[r²SCAN] BeHg₅Te₆ [Cm, no. 8], (010) slab, 13.5 Å thick film: mean distance to the closest neighbouring atom = 2.662 Å, slab thickness between the outermost nuclei = 12.21 Å, min. internuclear distance = 2.430 Å
[r²SCAN] YScAs [P4/nmm, no. 129], (100) slab, 12.2 Å thick film: mean distance to the closest neighbouring atom = 2.879 Å, slab thickness between the outermost nuclei = 10.72 Å, min. internuclear distance = 2.788 Å